PBE+U predicts that Sr2LaNiO5 (Cmc21) has a largest spin moment on one atom of 2.070 μB.
DFT-PBE gives CuFe2Sb (#121) a largest spin moment on one atom of 2.450 μB.